Simulation summary

In the lab, HgS (phase not stated) shows an ionisation energy of 5.9 eV (photoelectric threshold).
Q: What does hybrid DFT (HSE06) give for β-HgS(110) (space group F-43m) (18.7 Å slab)?
A: The ionization energy is 6.00 eV.

Q: What does DFT (LDA) give for rhombohedral ordered Hg0.8Zn0.2Te(11-20) (space group R3m) (6.8 Å slab)?
A: The ionization energy is 5.15 eV.